DFT results

With DFT-r2SCAN, we obtain for a Ga atom (bonded to 4 O; 2.57 Å from the defect) at an O vacancy holding two H (charge +2; as one H on metal and a hydroxyl; the missing O was bonded to 2 In and 1 Ga; nearest metals Ga at 1.8 Å, In at 2.1 Å, In at 2.5 Å, Ga at 2.9 Å and Zn at 3.1 Å) in amorphous In-Ga-Zn-O (In:Ga:Zn = 2:3:1) (remark: such values missed their lab check; a learned potential made the glass) a NQCC C_Q for Ga-71 of -10.6 MHz and an asymmetry ηQ of the quadrupole coupling tensor of 0.86. Calculations on the reaction Sc(Me-amd)Cp2* → Sc(Me-amd)(Cp)* + (Cp)* on Sc/Si-terminated ScSi(010) (axes c < a < b) (Me-amd: N,N'-dimethylacetamidinate) with RPBE//rev-vdW-DF2 (remark: this method puts whole depositions too far uphill; an adsorbate's ring lies on the surface, and has nearly left its metal) yield a ΔE_rxn (species adsorbed separately) of -1.14 eV. With r2SCAN on HSE06 geometries, we obtain for a Ca(Hf)-S(O) pair in baddeleyite-type HfO2 (charge +1, spin 1/2, on the O site with 3 Hf at a mean 2.08 Å, about C1 symmetry, nucleus: Ca with 6 O at 2.15 to 2.42 Å and 1 S at 2.68 Å, part of the defect, 2.68 Å from the atom with the most spin) (remark: this charge is never the stable one; the isotropic part lacks core polarization) a ⁴³Ca Fermi-contact hyperfine constant of -0.61 MHz and an anisotropic ⁴³Ca hyperfine constant b (A∥ = a + 2b) of -0.94 MHz. Calculations on an In atom (bonded to 5 O at 2.07 to 2.16 Å) in amorphous oxide of In and Ga in the atomic ratio 1:5 (defect-free, quenched sample 8) with r2SCAN with semicore states (remark: such values missed their lab check, which had only other elements; a learned potential made the glass) yield a ¹¹⁵In C_Q of 226 MHz.